Simulation summary

compound  case  method  remark  d_min(Si_ads-Ti_surf) [Å]  d(Si_ads–Si_surf), shortest [Å]  d_min(N_ads-Si_surf) [Å]  d_min(H_ads-Ti_surf) [Å]  largest change in d(Si–H) from the free to the adsorbed molecule [Å]  largest change in d(Si–N) from the free to the adsorbed molecule [Å]
SiH2(NHtBu)2 adsorbed on bare C54-TiSi2(001)  non-dissociative adsorption, θ = 0.64 nm⁻²  r²SCAN+rVV10  the thin slab distorts; the surface is metastable, as it has a lower form; at best metastable, as a reacted form is lower in r2SCAN+rVV10  2.87  2.39  2.05  1.91  0.169  0.119